We ran r²SCAN on a (10-10)-oriented surface of hexagonal Cu3HfO19Ta6 (P63/m, hexagonal) and found that its γ_surf is 1.1 J m-2.